- SiH3N(CH3)2 adsorbed on Mo/Si-terminated tetragonal MoSi2(110): rev-vdW-DF2 (remark: some starts fell apart, so it may be short-lived) nearest surface Si distance from adsorbate N 2.03 angstrom, nearest surface Mo distance from adsorbate Si 2.49 angstrom, nearest-neighbour distance from adsorbate Si to surface Si 2.80 angstrom, nearest surface Mo distance from adsorbate H 1.77 angstrom, r(C–N) within the adsorbate 1.48 angstrom, r(N–Si) within the adsorbate 1.90 angstrom
- tBuNH2 adsorbed on bare CoSi2(111), ending in a Si-Co-Si trilayer, adsorbed without dissociation, 0.91/nm²: r2SCAN+rVV10 minimum N-Si distance between adsorbate N and surface Si 1.97 angstrom, maximum adsorption-induced C–N bond length change 0.048 angstrom, largest change in d(C–C) from the free to the adsorbed molecule -0.016 angstrom, maximum adsorption-induced N–H bond length change 0.010 angstrom
- N(CH$_3$)$_2$ adsorbed on the Si-terminated C54-TiSi$_2$(111) surface precovered with 17.6 Si atoms/nm², slab cell with a surface area of 1.36 nm²: rev-vdW-DF2 (remark: the surface itself rearranges; the layer rearranges into a lower form than its reference; the layer has a lower arrangement that the search missed; the search may have missed a lower arrangement of the layer) nearest surface Si distance from adsorbate N 1.73 angstrom, r$_{max}$(C–H), adsorbate-internal bonds 1.11 angstrom, r(C–N) within the adsorbate 1.46 angstrom
- NH3 adsorbed on Ni/Si-terminated NiSi(111): rev-vdW-DF2 nearest surface Si distance from adsorbate N 1.97 angstrom, r(N–H) within the adsorbate 1.03 angstrom